Computed values

* rhombohedral Y2InP (R-3m, No. 166): r²SCAN mass density 5.106 g/cm³, mean NN distance 2.898 Å, length of lattice vector a 3.919 Å, length of lattice vector c 23.73 Å, average P-site bond length (6 nearest neighbors) 2.777 Å
* rhombohedral In3Al2As3Bi2 (R3m, No. 160): r²SCAN mass density 5.786 g/cm³, mean NN distance 2.626 Å, length of lattice vector a 4.378 Å, length of lattice vector c 54.00 Å, average Bi-site bond length (4 nearest neighbors) 2.781 Å